Calculations on the initial uptake of MoO2Cl2 after the inhibitor (dimethylamino)trimethylsilane (100 Pa; a full layer wherever it stays) on bare Mo(110) versus 4H-SiC(0001), with one H on each top Si atom (p_precursor = 10 Pa) with transition-state theory on optB88-vdW//r2SCAN+rVV10 (no better than guessing on published processes) (remark: r2SCAN+rVV10 missed its lab check on sticking probabilities; first steps on ideal surfaces, not a film's selectivity; this approach missed its lab check on selectivity; uptake on Mo(110) may be too high) yield a log10 of the uptake rate on Mo(110) over that on H-terminated SiC (250 °C) of 12.9.